DFT results

Within DFT (PBEsol), MgP4O8 (P-1) is found to have a shear modulus (Hill average) of 26.06 GPa, a Young's modulus (Hill average) of 61.48 GPa, a Poisson's ratio (Hill average) of 0.180, a longitudinal speed of sound in a polycrystal of 4.943 km/s and a transverse speed of sound in a polycrystal of 3.089 km/s.

YSc2Al2N5 (I4/mmm) was studied in DFT (r2SCAN), where its volume equals 11 Å³/atom.

BaAgZn2Ga (Imm2) (pressure: 4 GPa) was studied in HSEsol+SOC, where its density of states within about 0.2 eV of the Fermi level equals 0.342 states/eV per atom.

Within DFT (PBEsol), In2GaTe3 (P-3m1) is found to have a bulk modulus of 49 GPa.

Mn3Pb (Pm-3m) was studied in DFT (r2SCAN) (remark: not the ground state), where its density equals 8.472 g/cm³, its mean distance to the nearest neighbour equals 2.954 Å, its lattice constant a equals 4.178 Å and its mean distance from the Pb site to its 12 nearest neighbours equals 2.954 Å.

Al2B4N3P3 (C222) was studied in mBJ, where its electron effective mass equals 0.30 m_e.

Within DFT (r2SCAN), Cu2GeSSe2 (Cmc21) ((010) in-plane biaxial strain of +1.2%) is found to have a lattice constant a of 11.72 Å, a lattice constant b of 6.600 Å, a lattice constant c of 6.425 Å, a density of 5.209 g/cm³, a mean distance to the nearest neighbour of 2.309 Å and a shortest distance from Se to its first shell of neighbours of 2.360 Å.

Within DFT (r2SCAN), InGa4P4Sb (R3m) is found to have a formation energy of -0.3 eV/atom.

Hf2MoAl3 (R-3m) was studied in DFT (PBEsol) (remark: without LO-TO splitting), where its highest zone-center phonon equals 490 cm-1.

Cu2TiSe3 (C2/m) was studied in DFT (PBEsol) (remark: without LO-TO splitting), where its highest zone-center phonon equals 321 cm-1.

Within LAK, YScAlN3 (P3m1) (+2.4% uniaxial strain parallel to [1-100]) is found to have an energy relative to the unstrained cell of 4.881 meV/atom and a uniaxial stress, positive in tension of 5.328 GPa.

Within DFT (r2SCAN), V2SiMoC4 (P3m1) (remark: without LO-TO splitting) is found to have a highest zone-center phonon of 740 cm-1.

Ca2MgTe3 (Cc) was studied in MACE-MPA-0 (machine-learned potential), where its volume equals 41 Å³/atom.

Within hybrid DFT (HSE06), In2GaAlN2P2 (Amm2) is found to have a volume of 17 Å³/atom.

Within HISS, TmAgSe2 (P-421m) is found to have a largest spin moment on one atom of 1.980 μB.

Within SOGGA, RuW2C2N (Amm2) is found to have a volume of 10 Å³/atom.